At the r²SCAN + Landauer transport level, Ta at the (114)[1-10] Σ9 STGB of fcc Cu (substituting for Cu, 0.92 solute atoms per nm²) (remark: this method missed its lab check on pure metals' clean boundaries; a lower structure may exist; may not be converged) shows an increase in resistance-area product over the clean boundary of 0.205 fΩ m², an ASR (area-specific resistance) of 0.323 fΩ m², a mean electron reflectivity of 26.8 % and a Landauer conductance per unit cross-sectional area of 0.8291 ×10¹⁵ S/m².